Computed values

crystal; symmetry; system; functional; remark; result
Ag2CdSnSTe3; Cm; substitutional Zn impurity at the Cd site, sublattice concentration 1/4; hybrid DFT (HSE06); doubtful; calculated maximum gap around the Fermi energy 0.593 eV
Pd4Cu5; I4/mmm; -; DFT (LDA); doubtful: it includes the strain energy of another functional's geometry; enthalpy of formation -0.05 eV atom⁻¹
ordered InSe0.5S0.5; -; neutral In monovacancy (next to 1 In, 2 S and 1 Se) in a sheet, supercell of 32 atoms; hybrid DFT (HSE06); -; "calculated maximum gap around the Fermi energy 2.079 eV; calculated E_LUMO − E_HOMO 0.035 eV; net spin magnetic moment per cell 1 μ_B; largest local magnetic moment (spin contribution) 0.133 μ_B"
Fe4Ni3Pt3Cu2; I4/mmm; -; DFT (r2SCAN); -; magnetic moment per atom 1.22 μB/atom